DFT results

[HSE06 ΔSCF on r²SCAN+rVV10 geometries] Ge(100)-(2×1) with one OH and one H coadsorbed on each dimer in a non-alternating arrangement along the row, Cl atom (in Cl3Si; bonded to Si; one of 3 alike) of the adsorbed product of the step O-H* + SiCl4 → O-SiCl3* + HCl, surface coverage 0.78 nm⁻² (remark: its lab check passed, but had no case like this; the product may have lower forms): Cl 2p3/2 core ionization energy (relative to the vacuum level of the surface with no adsorbate, calibrated using one experimental peak) = 205.08 eV
[r²SCAN ΔSCF on r²SCAN+rVV10 geometries] clean TiN(100) slab, Cl atom (bonded to W, and to Ti of the surface; one of 4 alike) of intact adsorbed WCl5, surface coverage 0.86 nm⁻² (remark: its lab check passed, but had no case like this): EB(Cl 2p3/2) (EF = 0, calibrated to one experimental line) = 199.19 eV